When the band of the O-H stretch of hydrogen-bonded OH bonded to Hf and Si (mixed with the O-H stretch of hydrogen-bonded OH bonded to Si; one mode per cell) at the reacting site after the step O-HfI3* + H2O → O-HfI2(OH)* + HI (earlier: HfI4 binds at O-H and loses I as HI) on hydroxylated α-cristobalite SiO$_2$(101) (single silanols, 4.9 OH/nm²) (1.6 nm² supercell) is calculated with r²SCAN+rVV10 (remark: not checked against measurements; the product may have lower forms), the absolute IR intensity A per cell (E-field perpendicular to the surface) is 95 km/mol.

When the antipolar Pbca phase of HfO$_2$ with Mg and Ta substituted on 3.12% and 6.25% of the cation sites, respectively (fully relaxed, single Hf$_{29}$Ta$_2$MgO$_{64}$ SQS) is calculated with LDA (remark: not checked against measurements), the minimum pseudocubic lattice parameter is 4.937 Å, the intermediate pseudocubic lattice parameter is 4.993 Å and the largest pseudocubic lattice parameter is 5.166 Å.

When bulk solid Be$_4$(NO$_3$)$_6$O (molecular crystal, space group Pa-3, 8 formula units per primitive cell) is calculated with r²SCAN+rVV10//rev-vdW-DF2 (remark: the same calculation in rev-vdW-DF2 missed its lab check on differences between like compounds), the static sublimation energy without vibrational contributions is 149.1 kJ mol⁻¹ and the subl. enthalpy (298 K) is 144.2 kJ mol⁻¹.

When interstitial hydrogen in amorphous indium tin oxide (In:Sn = 5:1) (H attached to both Sn (1.78 Å) and In (2.19 Å), 2.47 Å from the closest O, charge state q = -1) is calculated with r2SCAN (remark: a learned potential made the glass; this method's wavenumbers just missed their lab check), the highest H vibrational frequency in the harmonic approximation is 1603 cm⁻¹ and the Bader net charge on hydrogen is -0.38 e.